{"formula": "(100)-oriented AuSnAs surface", "sg": "C2", "case": "10.0 Å thick film", "xc": "HISS", "theoretical band gap [eV]": 0.0}